DFT results

| crystal | case | functional | remark | energy of the transition state with respect to the separated reactants [eV] | transition-state destabilization by the inhibitor (positive if raised), inhibited minus uninhibited surface at their respective best sites [eV] |
|---|---|---|---|---|---|
| hydroxylated monoclinic ZrO2(-111), with 4.5 bridging OH per nm² | reaction O-H* + HfCl4 → O-HfCl3* + HCl at a full inhibitor layer of acetylacetone (enol) (bound by Hacac + OH* → C5H7O2* + H2O; 3.0 per nm²), less one molecule per cell,, 1.33 nm² cell | rev-vdW-DF2//r²SCAN+rVV10 | not checked against measurements; a lower path may exist; the reference layer relaxed to a lower form; the top may be a constrained point on the way into the layer | -0.99 | 0.97 |